Simulation summary

Within hybrid DFT (HSE06), a Ruᵢ center in monoclinic HfO₂ (charge +2, spin 1, about Ci symmetry, nucleus: O with 1 Ru at 2.00 Å and 3 Hf at 2.12 to 2.22 Å, 2.0 Å from the atom with the most spin, mean of 2 alike) (remark: the ground state is unsure) is found to have a Np↑ − Np↓ in the atom's PAW sphere of 0.027 electrons.
V_O-Hᵢ in alpha-Al₂O₃ (space group R-3c) (charge 0, spin 1/2, about C1 symmetry, nucleus: O with 4 Al at 1.80 to 2.02 Å, 2.02 Å from the atom with the most spin) was studied in hybrid DFT (HSE06) (remark: this charge is never the stable one), where its Np↑ − Np↓ in the atom's PAW sphere equals 0.049 electrons.
Within hybrid DFT (HSE06), C_Si-Ge_Si in α-quartz SiO₂ (space group P3₂21) (charge -1, spin 1/2, about C1 symmetry, nucleus: O with 1 Si at 1.58 Å and 1 Ge at 1.80 Å, 1.8 Å from the atom with the most spin) (remark: this charge is never the stable one) is found to have a Np↑ − Np↓ in the atom's PAW sphere of 0.017 electrons.
Ti on Si's site in Si2N2O (space group Cmc21) (charge -1, spin 1/2, about C1 symmetry, nucleus: N with 2 Si at 1.67 Å and 1 Ti at 1.97 Å, 1.97 Å from the atom with the most spin) was studied in hybrid DFT (HSE06), where its Np↑ − Np↓ in the atom's PAW sphere equals -0.004 electrons.
C_Si-V_N in beta-Si₃N₄ (space group P6₃/m) (charge -2, spin 1/2, on the N site with 3 Si at a mean 1.74 Å, about C1 symmetry, nucleus: N with 2 Si at 1.62 Å, 2.71 Å from the atom with the most spin) was studied in hybrid DFT (HSE06), where its Np↑ − Np↓ in the atom's PAW sphere equals 0.010 electrons.